Simulation summary

Q: What does r2SCAN+rVV10 give for Ta2Co2GaSb [I-42d]?
A: The formation energy is -0.35 eV/atom.

Task: estimate the r²SCAN result for MnTi₂O₅ [C2/c, No. 15].
Answer: formation energy -2.98 eV/atom

Q: What does r²SCAN give for RbBaCaTeO₅F [P4/nmm, No. 129]?
A: The formation energy is -2.48 eV/atom.

Q: What does r²SCAN give for Co₄NiPt [C2, No. 5]?
A: The formation energy is -0.04 eV/atom.

Task: estimate the r²SCAN result for SnSiO₃ [R3̄, No. 148].
Answer: formation energy -2.31 eV/atom

Task: estimate the r²SCAN result for ScV₂C₂ [R3̄m, No. 166].
Answer: formation energy -0.54 eV/atom

Task: estimate the r2SCAN+rVV10 result for Mg₆TiSe₈ [Fm3̄m, No. 225].
Answer: formation energy -1.41 eV/atom

Q: What does r²SCAN give for Mn₂FeSn₃ [Cmmm, No. 65]?
A: The formation energy is -0.02 eV/atom.